Calculations on [Bi(C6H4O2)2(H2O)]⁻(aq) (square pyramidal, singlet, ligand bound by 4 phenolic O; ligand, in any protonation state: catecholate) with B3LYP-D4/C-PCM with 12 explicit outer waters yield a mean bond length from Bi to the ligand's phenolic O of 2.278 Å, a mean bond length from Bi to water of 2.716 Å, a number of hydrogen bonds donated to the outer waters of 2 and a number of hydrogen bonds accepted from the outer waters of 8.